According to HSEsol, C substituting for S (6-fold site) in Nb3S4 (space group P6_3/m) (1 in every 16 substituted) has a DOS within ~0.4 eV of EF of 0.303 states/eV per atom.
At the r2SCAN+SOC level, a neutral Y-on-Ga antisite defect in YCu2Ga2 (space group I4/mmm) (25-atom supercell) shows a DOS within ~0.4 eV of EF of 0.467 states/eV per atom.
At the rVV10 level, Ta substituting for Zr in ZrMoS2Te2 (space group Cm) (16.7% Ta doping) shows a DOS within ~0.4 eV of EF of 0.658 states/eV per atom.
At the PBEsol+SOC level, Y3MnAl3SiGe (space group P-6) shows a DOS within ~0.4 eV of EF of 0.515 states/eV per atom, a largest single-site spin moment (m_max) of 1.995 Bohr magnetons and a maximum absolute site-resolved orbital moment m_orb of 0.041 Bohr magnetons.
According to N12, Ta2NbMo3 (space group P4/mmm) has a DOS within ~0.4 eV of EF of 0.764 states/eV per atom.
At the MVS level, HfZr2TiTe8 (space group P2/m) shows a DOS within ~0.4 eV of EF of 0.307 states/eV per atom.
According to r2SCAN, a neutral Si vacancy (next to 8 Si, 2 Ti, 1 V and 1 Zr) in ZrTi2VSi8 (space group Amm2) (36-atom supercell) has a DOS within ~0.4 eV of EF of 0.312 states/eV per atom.
At the optB88-vdW level, Fe3C-type Pt3Si shows a DOS within ~0.4 eV of EF of 0.323 states/eV per atom.
According to PBEsol, MgAu14Cu (space group P4/mmm) has a DOS within ~0.4 eV of EF of 0.293 states/eV per atom.
According to BLYP, Au substituting for Cu in NbPtCu4 (space group F-43m) (1 in 16) has a DOS within ~0.4 eV of EF of 0.522 states/eV per atom.
At the PBEsol level, BaGd2CoO5 (space group Immm) shows a DOS within ~0.4 eV of EF of 0.194 states/eV per atom, a degree of spin polarisation around EF of -39.27 % and a largest single-site spin moment (m_max) of 6.839 Bohr magnetons.
According to HSE06, Cu substituting for Rh in SrMgRh4 (space group F-43m) (25% Cu doping) has a DOS within ~0.4 eV of EF of 0.643 states/eV per atom.
According to HSE06, a neutral Mg vacancy in MgScCu4 (space group F-43m) (48-atom cell) has a DOS within ~0.4 eV of EF of 0.390 states/eV per atom.
According to optB86b-vdW, Nb2Ru (space group Fmmm) (remark: doubtful: the average over energy may be far from the value at the Fermi level itself, and can even change the other way) has a DOS within ~0.4 eV of EF of 0.916 states/eV per atom.
According to HISS, Zn2Ga (space group I4/mmm) has a DOS within ~0.4 eV of EF of 0.203 states/eV per atom.
According to AM05, SrRuSi3 (space group I4mm) has a DOS within ~0.4 eV of EF of 0.493 states/eV per atom.